With r2SCAN ΔSCF on r2SCAN+rVV10 geometries, we obtain for a surface In atom (bonded to 4 O and F, and to Cl of the adsorbate; 1.2 Å below the adsorbate-free surface's top heavy atom) beside reacted SiMe3Cl (split into C3H9FSi (with F from the slab, with no bond to the surface) and Cl (on In)) on bixbyite-phase In2O3 (111) surface after fluorination (3.4 × 10¹⁴ bridging F atoms/cm²) (adsorbate coverage of 0.56 per nm²) (remark: its lab check passed, but had no case like this; its calibration, in a metal, may not carry over; other products may be lower) a core-level In 3d5/2 binding energy (from the vacuum level of the adsorbate-free surface, calibrated to one measured line) of 450.35 eV.

With harmonic transition-state theory on r2SCAN+rVV10//rev-vdW-DF2, we obtain for SiH3CH3* → CH3* + SiH3* on F-precovered, Si-terminated TaSi2(10-12) (15.7 F/nm²) (slab cell with a surface area of 1.53 nm²) (remark: the same calculation in rev-vdW-DF2 missed its lab check on clean surfaces' barriers; the layer has a lower arrangement that the search missed; the barrier may be too high, as the path starts above the reactants' lowest state; the surface itself rearranges; counts from the reactant's rearranged layer; the top may be too high, as its layer is in a higher form than the reactant's; the search may have missed a lower arrangement of the layer; may include a further rebuilding of the surface) a log10 of the reaction probability per collision from the gas (300 °C, if the layer doesn't block it) of -15.3.

With PBEsol on r2SCAN geometries, we obtain for the recoil ejection of Cl from the surface of initially bare Mo(100), then modified (added Cl: 7.6 per nm²) (kick along the outward normal to the Cl atom, which has 2 Cl-Mo bonds to the surface and is outermost, 0.79 nm² cell at 0 K) (remark: the same calculation in r2SCAN missed its lab check on differences between elements' cohesive energies) a frozen-atom removal energy (to take neutral Cl far away with every atom frozen) of 4.67 eV.

With ωB97X-D3(BJ), we obtain for the gas-phase oxidative addition Rh(C2H4)(acac) + CH4 → RhH(C2H4)(acac)(CH3) (acac: acetylacetonate) a C-H distance (broken bond, in the product) of 1.89 Å, a C-H Mayer bond order (broken bond, in the product) of 0.15, a Rh-C distance (new bond in the product) of 2.04 Å, a Rh-C Mayer bond order (new bond in the product) of 0.96, a Rh-H distance (new bond in the product) of 1.50 Å and a Rh-H Mayer bond order (new bond in the product) of 0.84.

With rev-vdW-DF2, we obtain for the band of the Mo-Cl stretch of Cl bonded to Mo and Ru (one mode per cell) at the reacting site before the step MoCl3* → MoCl2* + Cl* (earlier: MoCl5 dissociates at its bond to Cl, then the fragment gives Cl to the face) on bare Ru(0001) (1.0 nm² cell) (remark: such values missed their lab check in r2SCAN+rVV10; other bonds also changed, which the equation doesn't show) a harmonic wavenumber of 320 cm-1.

Calculations on the NH3* + F* → NH2* + HF* reaction on the tetragonal polymorph of MoSi2, (110) surface, Mo/Si-terminated with harmonic transition-state theory on rev-vdW-DF2 (remark: this method missed its lab check on barriers) yield a log10 of the forward rate constant in s⁻¹ (200 °C, per site at unit coverages) of -0.7, a log10 of the forward rate constant in s⁻¹ (300 °C, per site at unit coverages) of 1.5, a log10 of the forward rate constant in s⁻¹ (400 °C, per site at unit coverages) of 3.0 and a log10 of the backward rate constant in s⁻¹ (300 °C, per site at unit coverages) of 10.2.

Calculations on the reaction In-O + H2 → In-H + H-O of one molecule with one In-O bond in vitreous InGaZnO4 (one site picked for a low TS, d(In–O) = 2.2 Å, CN(attacked In) = 5 O, CN(leaving O) = 2 Zn + 2 In, angles to the bond at O = 103°, 104°, 105°) with PBE0-D3(BJ) on r2SCAN+rVV10 geometries (remark: a learned potential made the glass; reducing the cations instead may be far more favourable) yield a theoretical gap of the cell at Γ (at the transition state) of 3.30 eV and a theoretical gap of the cell at Γ (in the product) of 3.51 eV.

Calculations on interstitial Zn diffusion in Nb (Im-3m, no. 229) with optB86b-vdW on r2SCAN geometries (remark: the same calculation in r2SCAN missed its lab check) yield an energy of the highest saddle above the substitutional guest of 3.23 eV.